Al₃LaNi [Pnma] by r²SCAN → intensity reflection coefficient at 450 nm 55 %, intensity reflection coefficient at 550 nm 55 %, intensity reflection coefficient at 633 nm 53 %, intensity reflection coefficient at 650 nm 54 %
Hf5ZrC4 [C2/m] by r²SCAN → formation energy per atom -0.85 eV per atom
BaSn₃Sr [Cmcm] by r²SCAN → Sr NQCC (absolute value) 9.52 MHz, highest ν_NQR(Sr) 1.53 MHz
V5Ni [Cmmm] by r²SCAN → mean atomic volume 12.8 Å³ per atom
AuSnSr₄ [C2/c] by r²SCAN → calculated band-gap energy (incl. SOC) 0.00 eV
Al₂ScZr₃ [Pnma] by r²SCAN → mean net atomic charge of Sc from Bader analysis 1.18 e, mean net atomic charge of Zr from Bader analysis 0.38 e, mean net atomic charge of Al from Bader analysis -1.15 e
C₄H₆CdN₈S₂ [P2₁/c] by r2SCAN+rVV10 → mean net atomic charge of Cd from Bader analysis 1.14 e, mean net atomic charge of C from Bader analysis 0.56 e, mean net atomic charge of N from Bader analysis -0.45 e, mean net atomic charge of H from Bader analysis 0.09 e, mean net atomic charge of S from Bader analysis -0.16 e
AlBaMg₂ [Cmcm] by r²SCAN → electron occupation of the 5p subshell per barium atom 6.0, occupied Ba 5p band centre relative to E_F -13.93 eV, electron occupation of the 3p subshell per aluminum atom 3.7, occupied Al 3p band centre relative to E_F -1.53 eV
AsKMg₄P₂ [P4/mmm] by r2SCAN+SOC → spin splitting ΔE_VB 0.00 meV, valence-band linear Rashba/Dresselhaus spin-splitting coefficient 0.00 eV Å, conduction band spin-splitting energy 0.00 meV, spin-splitting strength α in the conduction band 0.00 eV Å
Mn4Co8Ga3Ge [R-3m] by r²SCAN → ⟨V_Bader⟩(Mn) 10.2 Å3, ⟨V_Bader⟩(Co) 11.8 Å3, ⟨V_Bader⟩(Ga) 11.6 Å3, ⟨V_Bader⟩(Ge) 13.1 Å3
In₆IrO₁₂ [R3̄] by r²SCAN → in-plane electron effective mass m*_ab 9.3 m_e, electron mass parallel to the c-axis 15 m_e
GaMg₁₄Zn [P6̄m2] by r²SCAN → imaginary part of the interband dielectric function at 3 eV 3.1, imaginary part of the interband dielectric function at 5 eV 0.57